DFT results

Zr2AuSe4 [Fd-3m, no. 227] by PBEsol (remark: doubtful) → density of states within about 0.4 eV of the Fermi level 0.402 states/eV per atom